Simulation summary

At the DFT-HSE06 level, N_O-Sn_Ga in beta-gallium(III) oxide (lowest-energy configuration for each charge state) (remark: the supercell may bias an open shell's anisotropy; not checked against measurements) shows a ∂E^f/∂ε_biax, (001) plane, tensile ε > 0, q = +1, EF = VBM of -170 meV/% and a strain sensitivity of the charged-state formation energy at the VBM, q = +1, uniaxial tensile stress along [100], signed per unit tensile strain of -37 meV/%.
According to r²SCAN on r²SCAN+rVV10 geometries, an N atom (bonded to 2 C and Hf) of adsorbed HfCp(NMe2)3 (with a ligand detached from its metal) on bare (10-10) face of AlN (adsorbed at a surface density of 0.59 × 10¹⁴ per cm²) (remark: partly dissociated, with a bond stretched by over 18%; at best metastable, as a reacted form is lower) has an atoms-in-molecules (AIM) charge on N in the ground state of -1.28 e, a final-state Bader charge of N, including the core-hole charge of -1.20 e and an extra electrons in the adsorbate's Bader volumes with the core hole relative to the ground state (overestimate of charge transfer) of 0.26.
At the TASK level, a Si dangling bond (backed by two C and one O) near the interface of SiO2 on 3C-SiC(001) (0.8 Å into the 3C-SiC from interface 2) (remark: one site in one model; the same calculation in HSE06 failed its lab check) shows an effective correlation energy U (negative for negative-U behavior), charge state 0 of 1.08 eV.
According to DD-r²SCAN, Li_Ga-F_i in wurtzite gallium nitride (#186) (total magnetic moment 1 μB for q = 0 and 0 μB for q = -1) (remark: the same atoms are lower as another defect; from an extrapolated curve; such barriers missed their lab check, and real ones can be far lower) has a classical thermal barrier for hole capture from the 1D configuration-coordinate model, starting charge state -1 of 0.18 eV.
According to optB86b-vdW on r²SCAN geometries, Os migration by the vacancy mechanism in Nb4N3 (I4/mmm) (on Nb's site, paired with a vacancy of Nb) (remark: not checked against measurements; activation energies built on it missed their lab check) has a barrier to migration parallel to the (001) plane of 3.19 eV, an Em (3D), upper bound of 4.13 eV and an E_saddle,max (solute hops) − E_min (solute–vacancy pair) of 2.82 eV.
According to DFT-r2SCAN, a Ga atom (bonded to 5 O at 1.86 to 2.18 Å) in amorphous In-Ga oxide (In:Ga = 2:1) (defect-free, quenched sample 3) (remark: such values missed their lab check; a learned potential made the glass) has a C_Q(⁷¹Ga) of 15.4 MHz and a quadrupole asymmetry parameter η of 0.29.
At the rev-vdW-DF2 level, the reaction Ti(CH3)2Cp2* → Ti(cyclo[CCHCHCHCH])(CH3)2(Cp)* + H* on Si/Ti-terminated C54-TiSi2(131) (axes a < b < c) (remark: this method missed its lab check) shows an activation barrier relative to the adsorbed reactant of 0.93 eV and a saddle-point energy with respect to the gaseous reactant of -0.94 eV.
According to r²SCAN on r²SCAN+rVV10 geometries, a surface Hf atom (bonded to 4 O and 2 F, and to O of the adsorbate; 1.0 Å below the adsorbate-free surface's top heavy atom) beside intact adsorbed HCOOH on fluorinated m-HfO2(001) with 7.6 bridging F/nm² (adsorbed at a surface density of 0.95 × 10¹⁴ per cm²) (remark: one of several forms of this termination; the surface is metastable, as it has a lower form) has an atoms-in-molecules (AIM) charge on Hf in the ground state of 2.70 e and a final-state Bader charge of Hf, including the core-hole charge of 2.87 e.
At the DFT-HSE06 level, the point defect Ni_i in zincblende boron nitride (in the most stable geometry along its diffusion pathway) (remark: a rival form or path lies close; not checked against measurements) shows a principal value of the isotropic elastic dipole tensor, P, for q = +2 and EF = E_VBM (positive = expansive) of 35.4 eV.
At the ωB97X-D3(BJ) level, the transition state of the gas-phase protolysis Pt(CH3)2(cod) + H2O2 → Pt(CH3)(OOH)(cod) + CH4 (singlet path; cod: 1,5-cyclooctadiene) shows an imaginary frequency magnitude of 1289 cm^-1 and an overall charge on the first reactant's atoms by Hirshfeld (stockholder) partitioning of 0.23 e.
At the DFT-r2SCAN level, the point defect Mo_i in Zn2SnO4 (zinc orthostannate) (#91) (remark: the spin is unsure; a lower state may be missing; the guest may have taken a host atom's site) shows an unpaired-spin count for q = +4 of 2, an unpaired-spin count for q = +3 of 3, a local magnetic moment on the Mo atom in charge state +4, within its PAW sphere of 1.71 μB and a local magnetic moment on the Mo atom in charge state +3, within its PAW sphere of 2.53 μB.
At the RPBE//rev-vdW-DF2 level, the reaction Si2Cl6* → 2 SiCl3* on Ni-terminated δ-Ni2Si(100) (axes b < a < c) precovered with 1.9 PF3 per nm² (supercell area of 1.05 nm²) (remark: not checked against measurements) shows a reaction energy with each species adsorbed separately of -1.94 eV.
At the rev-vdW-DF2 level, CH3OH* dissociation into CH3O* + H* on the Ir(211) surface at an acac coverage of 1.6 nm⁻² (1.82 nm² cell, acac: acetylacetonate) (remark: this method missed its lab check on clean surfaces' barriers; the layer has a lower arrangement that the search missed; the barrier may be too high, as the path starts above the reactants' lowest state; the search may have missed a lower arrangement of the layer; any barrier to entering the layer is left out) shows a saddle-point energy with respect to the gaseous reactant of -0.20 eV.
At the r²SCAN+rVV10 level, a loss peak (mostly the O-H stretch of OH bonded to Si) in the infrared difference spectrum (after less before, reacting groups only, field normal to the surface, 20 cm-1 line width) of the step O-H* + SiMe3(NMe2) → O-SiMe3* + HNMe2 on OH-functionalized Si(111) surface with one group bonded to each top-layer Si (1.2 nm² surface cell) (remark: an idealized termination; the product may have lower forms) shows an ω_harm of 3773 cm^-1.
According to DFT-r2SCAN, diffusion of interstitial O in Mo2C (dimolybdenum carbide) (#60) (rate-limiting transition state for 3D diffusion, O with 4 Mo and 3 C neighbors) (remark: rough, from a coarse k-mesh) has a defect relaxation volume of 9.1 Å^3.
According to ωB97M(2) with measured sublimation enthalpies and rev-vdW-DF2's formation energy of the solid, the reaction 3/2 [RhCl3]2(g) + 7/2 Si2H6(g) → Rh3Si4(s) + 3 SiHCl3(g) + 9 H2(g) (remark: the same calculation in ωB97M-V missed its lab check) has an enthalpy of reaction at 298 K of -20.30 eV.
At the DFT-r2SCAN level, Fe on Y's site in cubic Y2O3 (Ia-3) (on the Y site with 6 O neighbours at a mean 2.28 Å, net spin 4 μB at charge -1 and 3 μB at charge -2, in a metastable form at charge -1) (remark: such energies were too low in their lab check) shows an optical ionization energy (vertical) for electron detrapping from charge -2 of 1.64 eV.
According to PBE0-D3(BJ)/SMD//B3LYP-D4, the aqueous cleavage of the Y-O bond of Y(OH)2(H2O)-OY(OH)2(H2O) (a cluster model of Y2O3) by HF (3 further explicit waters, etchant at 1 mol/L, a path on which the metal first binds the new group) (remark: this method missed its lab check; the change with temperature is unreliable; the metal has fewer neighbors than in many solids, so may react far more easily than its film; the metal may hold too few waters; ωB97M-V's barriers on metals are below measured ones; forms with a further bridge, which can be much lower, were left out) has a per-bond log10 TST rate (rate in s⁻¹) for 1 M etchant at T = 80 °C of 7.6.
According to DFT-r2SCAN, the point defect Ag_Ga in GaAl3P4 (#215) (alloy with ordered site occupancies) has a Bader charge on Ag for defect charge state q = -2 of 0.11 e.
According to DFT-HSE06, the point defect Cr_Ga in zincblende gallium arsenide (#216) (charge 0, spin 3/2, about C3v symmetry, nucleus: As with 4 Ga at 2.45 Å, 6.25 Å from the atom with the most spin, mean of 3 alike) (remark: rough, as it's sensitive to the k-mesh) has a quadrupole coupling constant e²qQ/h of ⁷⁵As of 4.17 MHz and a η of 0.11.
At the DD-PBE0 on HSE06 geometries level, La_Zr-La_Zr in zircon-type ZrSiO4 (charge -1, spin 1/2, about Cs symmetry, nucleus: La with 8 O at 2.27 to 2.49 Å, part of the defect, 2.39 Å from the atom with the most spin) (remark: the isotropic part lacks core polarization) shows an isotropic HFCC for lanthanum-139 of -10.5 MHz and a b(¹³⁹La) (A∥ = a_iso + 2b) of 35.9 MHz.
At the RPBE ΔSCF on r²SCAN+rVV10 geometries level, a C atom (bonded to 3 H and N; one of 8 alike) of intact adsorbed Hf(NMe2)4 on bare Pt(111) slab (adsorbed at a surface density of 0.94 × 10¹⁴ per cm²) (remark: its lab check passed, but had no case like this) shows a C 1s BE (vs. EF, one-point calibration to experiment) of 284.60 eV.
According to one-shot HSE06 on r²SCAN+rVV10 orbitals and geometries, a free-standing (011) slab of antipolar orthorhombic (Pbca) Hf0.5Zr0.5O2 with 8 cation layers (indices in the a, b, c = 10.0, 5.2, 5.1 Å setting, Hf/Zr alternating plane by plane, after adsorption of 6 H2O per side per 73 Å² cell) (remark: the same calculation in r2SCAN+rVV10 missed its lab check) has an E_surf (mean of both faces, relative to the crystal and free H2O at 0 K) of -0.1 J/m^2 and a mean H2O uptake energy per molecule, relative to the adsorbate-free film (negative if downhill) of -1.339 eV.
At the ωB97X-D3(BJ) level, the Mo(NH2)F5 + NH3 → Mo(NH2)2F4 + HF protolysis transition state in the gas phase (singlet-state reaction) shows an imaginary frequency magnitude of 208 cm^-1 and an overall charge on the first reactant's atoms by Hirshfeld (stockholder) partitioning of -0.08 e.
According to harmonic transition-state theory on RPBE//rev-vdW-DF2, the reaction NiCp(NO)* → Ni(NO)* + (Cp)* on Ni/Si-terminated NiSi(111) precovered with 5.2 Cl per nm² (supercell area of 1.16 nm²) (remark: the layer rearranges into a higher form than its reference, and a lower one may exist; the saddle has no imaginary mode on a rigid slab; the surface itself rearranges; the search may have missed a lower arrangement of the layer; a lower path may have been missed; DFT didn't follow the whole path; may be too fast, as any rise to the separated fragments isn't counted; the reactant is unbound in this method, so this means little) has a log10 of the forward rate constant in s⁻¹ at 200 °C of -9.1, a log10 of the forward rate constant in s⁻¹ at 300 °C of -5.4 and a log10 of the forward rate constant in s⁻¹ at 400 °C of -2.7.
According to r²SCAN+rVV10, a free-standing (111) slab of polar orthorhombic (Pca21) ZrO2 with 6 cation layers (polar axis c, with 1 × (OH⁻ added on the positive face and H⁺ added on the negative face), doped with 2 N for O and 1 O vacancy per 46 Å² cell, dopants in the outermost cation layer at the polarization's negative face) (remark: this method missed its lab check; includes a lasting rearrangement of the host; the doped film is only metastable with the dopants in the middle) has a segregation energy relative to dopants at the film center (negative when segregation is favored) of -0.696 eV per N.
According to r²SCAN+rVV10 on rev-vdW-DF2 geometries, an ordered monolayer of the carboxylic acid C11H5F17O2 (R-COOH → RCOO* + ½ H2, R = 1H,1H,2H,2H-perfluorodecyl) on bare θ-TaN(0001), ending in Ta (2.69 molecules per nm², 1 per cell) (remark: not checked against measurements) has a work function of the unfunctionalized surface of 5.24 eV.
At the r²SCAN+rVV10 level, the band of the antisymmetric C-H stretch of CH3 bonded to C (4 modes per cell) at the reacting site after the step Ru(dmbd)(CO)3 → Ru(dmbd)(CO)2* + CO* (dmbd = 2,3-dimethylbutadiene) on bare Mo(110) (1.1 nm² cell) (remark: the product may have lower forms) shows a bond length averaged over the stretching bonds of 1.093 Å and a Cartesian interatomic force constant along the bond of 29.8 eV/Å².
According to dielectric-dependent range-separated hybrid r²SCAN, Co on Mo's site beside a vacancy of Se in free-standing monolayer 2H-MoSe2 (remark: such values missed their lab check) has a trap level Et − Ev (−/2−) of 2.20 eV, a trap depth Ec − Et (−/2−) of 0.23 eV and a CTL (-1/-2) w.r.t. vacuum of -3.78 eV.
According to r²SCAN with half a core hole, an O atom (neighbours Ga at 1.82 Å (which has 4 O), Ga at 1.84 Å (4 O), In at 2.24 Å (6 O); 1.98 Å from the defect) at an O vacancy (charge +2; the missing O was bonded to 1 In and 2 Ga; nearest metals Ga at 2.2 Å, Ga at 2.3 Å, In at 2.5 Å, Ga at 2.8 Å and Ga at 3.6 Å) in amorphous In-Ga-O with In:Ga = 1:1 (remark: such values missed their lab check; a learned potential made the glass) has a shift in the O K-edge absorption threshold with respect to the same atom without the defect of -0.02 eV and a ΔE_centroid (O K-edge XAS, relative to the same atom without the defect) of -0.23 eV.
According to r²SCAN+rVV10, a loss peak (mostly the O-H stretch of hydrogen-bonded OH bonded to Ga and In) in the infrared difference spectrum (after less before, reacting groups only, field normal to the surface, 20 cm-1 line width) of the step O-H* + O-SiMe2(NMe2)* → (O)2SiMe2* + HNMe2 (earlier: SiMe2(NMe2)2 binds at O-H and loses NMe2 as HNMe2) on amorphous InGaZnO4 with 6.9 OH per nm² (1.2 nm² cell) (remark: such values missed their lab check in r2SCAN+rVV10; one small patch, and a learned potential made the glass; the product may have lower forms) has an ω_harm of 2553 cm^-1.
According to HSE06-D3(BJ)//r²SCAN+rVV10, the etch step (*Ge)3Ge(NH2) + HCl(g) → (*Ge)2GeCl(NH2) + *GeH (HCl breaking the Ge-Ge back bond) on (111) surface of germanium with one H atop every top-layer Ge atom (1.25 nm² supercell) (remark: not checked against measurements) has an E(product) − E(separated reactants) of 0.33 eV.